Computed values

Q: What does PBEsol give for Sb3Al2GaP2As4 (Cm)?
A: The E_form is -0.10 eV/atom.

Task: estimate the r2SCAN+D3(BJ) result for a nanosheet of Sb4SSe3Te2 (Cm) (1 layer).
Answer: cleavage energy Ecl 0.35 J/m2

Task: estimate the PBE result for ZrTiO4 (100) (P-421m) (9.5 Å film).
Answer: surface energy 0.74 J/m2

Task: estimate the PBE+D3(BJ) result for P substituting for O (next to 6 Mg) in Mg6CdZnO8 (P4/mmm) (1 in 16) (remark: doubtful: the moment doesn't fit the electron count, so bands are partly filled on this k-mesh).
Answer: total spin moment ms of the cell 0.555 Bohr magnetons and largest atomic spin magnetic moment 0.260 Bohr magnetons

Q: What does LDA give for δ′-NbN (10-10) (10.3 Å film)?
A: The density of states within about 0.2 eV of the Fermi energy is 0.541 states/eV per atom.

Task: estimate the r²SCAN result for the (010) surface of PbSnS2 (Amm2) (10.3 Å film).
Answer: average nearest-neighbor distance 2.585 angstrom, slab thickness d between the centres of the outermost atoms 8.201 angstrom and smallest interatomic separation 2.417 angstrom

Task: estimate the r²SCAN result for hcp Y (10-10) (15.6 Å film).
Answer: surface energy 1.03 J/m2

Task: estimate the rev-vdW-DF2 result for a neutral Na vacancy in NaBi3 (P63/mmc) (24-atom cell, Bi-rich) (remark: doubtful: it includes the strain energy of another functional's geometry).
Answer: ΔEf 0.41 eV

Q: What does PET-OMat-S (machine-learned potential) give for Mg substituting for Cd in ZnCdO2 (P-4m2) (1 in 8)?
A: The substitutional energy is -3.23 eV.

Task: estimate the PET-OMAD-S (machine-learned potential) result for In3PAsSb (010) (Cm) (4.4 Å film).
Answer: surface energy 0.45 J/m2

Q: What does LDA give for TiVSi2 (010) (Cmmm) (6.3 Å film)?
A: The net magnetic moment μ is 0.13 μB/atom.

Q: What does PET-OMAD-S+D3(BJ) (machine-learned potential) give for AlAgSSe (Cc)?
A: The E_form is -0.64 eV/atom.

Q: What does revPBE give for Ca3BN3 (110) (P4/mmm) (7.6 Å film)?
A: The calculated Eg (direct) is 1.197 eV.

Q: What does r²SCAN give for VTaN (100) (P4/nmm) (7.6 Å film)?
A: The density of states within about 0.2 eV of the Fermi energy is 0.678 states/eV per atom.

Q: What does PBE give for Ge5Si (R3)?
A: The a-axis length is 6.969 angstrom and the length of lattice vector c is 19.90 angstrom.

Q: What does r²SCAN give for the point defect C_N (site 6 of 6) in AlIn2N3 (P3m1) (1 in 18) (remark: doubtful)?
A: The substitutional energy is 3.67 eV.